Compound, Symmetry, Case, Functional, Remark, Result
adsorbate-free Mo(110), -, "O atom (in ClMoO2; bonded to Mo, and to 3 Mo of the surface; one of 2 alike) of reacted MoO2Cl2 (split into ClMo (on Mo), 2 × O (on Mo) and Cl (on Mo)), adsorption density 0.89 nm⁻²", r2SCAN on r2SCAN+rVV10 geometries, other products may be lower, "Bader charge of O (ground state) -1.13 e; Bader charge of O (with the core hole, counting its charge) -0.78 e; adsorbate's gain of Bader electrons with the core hole (which overstates the charge transfer) 0.75; range of the initial-state O 1s shifts over the like atoms (highest less lowest) 0.11 eV"
"hydroxylated monoclinic HfO2(-111) surface (2.3 terminal OH/nm², 2.3 bridging OH/nm²)", -, "O atom (in C6H18HfN3O3; bonded to H and O; donating an H bond to O) of the adsorbed product of the step O-Hf(NMe2)3* + O3 → O-Hf(NMe2)2(NMeCH2-OOOH)* (earlier: Hf(NMe2)4 binds at O-H and loses NMe2 as HNMe2), adsorption density 0.76 nm⁻²", r2SCAN on r2SCAN+rVV10 geometries, "the product may have lower forms; less sure, as electrons probably drifted into a level that the hole pulls down", "Bader charge of O (with the core hole, counting its charge) -0.40 e; adsorbate's gain of Bader electrons with the core hole (which overstates the charge transfer) 0.17"
(101) surface of α-cristobalite SiO2 with a single-silanol density of 4.9 nm⁻², -, "surface O atom (bonded to 2 Si, and to Hf of the adsorbate; 1.3 Å below the adsorbate-free surface's top heavy atom) beside intact adsorbed HfCl4, adsorption density 0.61 nm⁻²", r2SCAN on r2SCAN+rVV10 geometries, -, "Bader charge of O (ground state) -1.61 e; Bader charge of O (with the core hole, counting its charge) -0.92 e"
"Ru(0001)-p(2×2)-O (θ = 1/4, hcp sites)", -, "O atom (bonded to 3 Ru of the surface) of reacted N2O (split into N2 (on Ru) and O (on Ru)), adsorption density 0.99 nm⁻²", r2SCAN on r2SCAN+rVV10 geometries, other products may be lower, "Bader charge of O (ground state) -0.80 e; Bader charge of O (with the core hole, counting its charge) -0.62 e; adsorbate's gain of Bader electrons with the core hole (which overstates the charge transfer) 0.83"
bare monoclinic ZrO2(-111), -, "surface O atom (bonded to H and 2 Zr; donating an H bond to O; 0.1 Å above the adsorbate-free surface's top heavy atom) beside reacted H2O (split into OH (on Zr) and H (on O)), coverage 0.75 per nm²", r2SCAN on r2SCAN+rVV10 geometries, other products may be lower, "Bader charge of O (ground state) -1.35 e; Bader charge of O (with the core hole, counting its charge) -0.83 e"
InGaZnO4, P2/m, "Hg on Ga's site, Ga and Zn ordered in rows, charge -1, atom: O with 1 Ga at 1.83 Å, 2 Zn at 1.92 to 2.12 Å and 1 Hg at 2.27 Å, 2.3 Å from the defect", r2SCAN, -, Bader charge of O (ground state) -1.24 e; change in the Bader charge of O (from the perfect crystal) 0.06 e
p(2×2) asymmetric-dimer reconstruction of clean Si(100), -, "O atom (bonded to H and C) of intact adsorbed acetylacetone (enol), adsorption density 0.85 nm⁻²", r2SCAN on r2SCAN+rVV10 geometries, "at best metastable, as a reacted form is lower", "Bader charge of O (ground state) -1.15 e; Bader charge of O (with the core hole, counting its charge) -0.72 e; adsorbate's gain of Bader electrons with the core hole (which overstates the charge transfer) 0.28"
β-Ga2O3, C2/m, "Sb on Ga's site, charge +2, on the Ga site with 6 O at 1.94 to 2.07 Å, atom: O with 3 Ga at 1.93 to 2.19 Å and 1 Sb at 2.02 Å, 2.0 Å from the defect", r2SCAN, -, Bader charge of O (ground state) -1.30 e; change in the Bader charge of O (from the perfect crystal) 0.01 e
bare hexagonal La2O3(0001), -, "surface O atom (bonded to La, and to Mo of the adsorbate; 1.8 Å above the adsorbate-free surface's top heavy atom) beside the adsorbed product of the step MoO2Cl2 → MoO2Cl* + Cl*, coverage 0.83 per nm²", r2SCAN on r2SCAN+rVV10 geometries, the product may have lower forms, Bader charge of O (ground state) -0.99 e
a-Al2O3 (7.2 OH/nm²), -, "surface O atom (bonded to H and 2 Al, and to Ti of the adsorbate; donating an H bond to O; 1.4 Å below the adsorbate-free surface's top heavy atom) beside intact adsorbed TiF4, adsorption density 0.90 nm⁻²", r2SCAN on r2SCAN+rVV10 geometries, "one small patch, and a learned potential made the glass; the surface is metastable, as it has a lower form; partly dissociated, with a bond stretched by over 18%; a bond of the surface opens", "Bader charge of O (ground state) -1.50 e; Bader charge of O (with the core hole, counting its charge) -0.91 e"
adsorbate-free Co(0001), -, "O atom (bonded to H and C) of intact adsorbed acetic acid, adsorption density 1.19 nm⁻²", r2SCAN on r2SCAN+rVV10 geometries, -, "Bader charge of O (ground state) -1.20 e; Bader charge of O (with the core hole, counting its charge) -0.80 e; adsorbate's gain of Bader electrons with the core hole (which overstates the charge transfer) 0.82"
wurtzite ZnO, -, "Li–vacancy complex (Li_Zn–v_O), in the q = +1 charge state", r2SCAN, -, "Bader charge of O (one atom 2.3 Å from the defect's centre) -1.31 e; Bader charge of O (mean over 2 atoms 2.4 Å from the defect's centre) -1.31 e; Bader charge of Zn (mean over 2 atoms 3.0 Å from the defect's centre, the lower in value of 2 sorts there) 1.20 e; Bader charge of Zn (one atom 3.0 Å from the defect's centre, the higher in value of 2 sorts there) 1.28 e; Bader charge of Zn (one atom 3.1 Å from the defect's centre) 1.22 e; Bader charge of Zn (mean over 3 atoms 3.3 Å from the defect's centre) 1.28 e"